Calculated properties

Calculations on trigonal Au2In2Bi (space group P3m1) with DFT (PBE) yield a N(E) within ~0.2 eV of EF of 0.419 states/eV per atom.